Crystal; Symmetry; Functional; Remark; Result
Al1 Ca2 P3 Pt7; I-4m2; DFT (r2SCAN); -; "volumetric mass density 11.99 g/cm³; energy relative to competing phases -18 meV/atom; energy of cohesion 5.45 eV atom⁻¹; density of states at the Fermi energy 0.30 per eV per atom"
Cs2 N2 Ti1; Ibam; DFT (r2SCAN); -; ε∞ 4.92
Cu4 Se4 Ti1; P-43m; DD-r2SCANH with spin-orbit coupling; -; bandgap difference (lowest direct − fundamental, DD-r2SCANH) 0.11 eV
SrPtGe; Pnma; DFT (r2SCAN); -; mean atomic volume 21.6 Å3/atom
CaCd3; Pm-3m; DFT-PBEsol; -; total magnetic moment per atom 0.00 μ_B/atom
Ca3N; R-3; DFT (r2SCAN); the magnetic order is undecided; "max. atomic moment 0.02 μB; spontaneous magnetization 0.03 T; magnitude of the spin polarization at the Fermi level 10 %"
orthorhombic LiMnO₂; -; derived from harmonic phonons (r2SCAN+U, with PBEsol+U's Born charges); -; harmonic volumetric phonon heat capacity ρc_v at 298 K calculated with r²SCAN+U 3.44 MJ/(m³·K)
Os2 Rh1; P6₃/mmc; DFT (r2SCAN); -; mean atomic volume 13.9 Å3/atom